Calculated properties

Compound & Case & Theory & Remark & Arrhenius activation energy of the surface reaction starting from the adsorbed state at 250 °C [eV] & log10 of the surface reaction rate constant relative to the adsorbed state, k in s⁻¹, T = 250 °C \\
\hline
amorphous HfO2 with 6.7 OH per nm² & reaction O-H* + SiPh(OMe)3 → O-SiPh(OMe)2* + MeOH (SiPh(OMe)3 = trimethoxy(phenyl)silane), 1.19 nm² cell, gas at 10 Pa & transition-state theory on HSE06-D3(BJ)//r2SCAN+rVV10 & r2SCAN+rVV10 missed its lab check on sticking probabilities; includes a surface proton's move; one patch of a glass that a learned potential made; the saddle covers only part of the step & 0.73 & 6.1 \\